{"compound": "ordered Hf₀.₅Ti₀.₅Mo", "space_group": "P2/m, no. 10", "system": "at 4.5 GPa", "method": "PBEsol", "density of states within about 0.2 eV of the Fermi level [states/eV per atom]": 1.066}
{"compound": "ordered Sn₀.₅Ge₀.₂₅Si₀.₂₅O₂", "space_group": "Cmmm, no. 65", "system": "+4.5% biaxial strain in the (001) plane", "method": "MACE-MPA-0 (machine-learned potential)", "energy relative to the unstrained cell [meV/atom]": 38.29, "mean in-plane stress, positive in tension [GPa]": 11.51}
{"compound": "cassiterite (SnO₂)", "system": "+2% biaxial strain in the (110) plane, other dimensions held", "method": "PBEsol", "energy relative to the unstrained cell [meV/atom]": 14.96, "mean in-plane stress, positive in tension [GPa]": 9.711}
{"compound": "Cs2Pt3S2Se2", "space_group": "Fmm2", "system": "+3% uniaxial strain along [100], other dimensions held", "method": "SevenNet-l3i5 (machine-learned potential)", "energy relative to the unstrained cell [meV/atom]": 4.063, "uniaxial stress, positive in tension [GPa]": 1.419}
{"compound": "YNbO₄", "space_group": "Cmmm, no. 65", "system": "at 6 GPa", "method": "PBE", "hole mass (harmonic mean over directions) [m_e]": 2.248}
{"compound": "ordered CuIn₀.₅Al₀.₅O₂", "space_group": "P3̄1m, no. 162", "method": "PBE+D3", "remark": "doubtful: it includes the strain energy of another functional's geometry", "energy relative to the P-3m1 order [meV/atom]": -52.44}
{"compound": "LiCaF3", "space_group": "Pm-3m", "method": "LDA", "volume [Å³ per atom]": 9}
{"compound": "ordered WGe₀.₂Si₁.₈", "space_group": "Fmm2, no. 42", "system": "-3% biaxial strain in the (001) plane", "method": "PBE", "density of states within about 0.4 eV of the Fermi level [states/eV per atom]": 0.165, "energy relative to the unstrained cell [meV/atom]": 41.08, "mean in-plane stress, positive in tension [GPa]": -16.33}
{"compound": "ScAlO₃", "space_group": "R3̄c, no. 167", "method": "PBE", "hole mass (harmonic mean over directions) [m_e]": 0.925}
{"compound": "α-LiAlO₂", "method": "PBEsol", "hole mass (harmonic mean over directions) [m_e]": 1.716}
{"compound": "Pb₃Zr₃In₂N₂", "space_group": "P4̄m2, no. 115", "method": "PET-MAD-S 1.6 (machine-learned potential)", "formation energy [eV per atom]": -0.3}
{"compound": "AgCdVO₄", "space_group": "Pnma, no. 62", "system": "-1.2% uniaxial strain along [001]", "method": "PBE", "longest distance from O to its first shell of neighbours [Å]": 1.790, "mean transverse strain [%]": 0.432}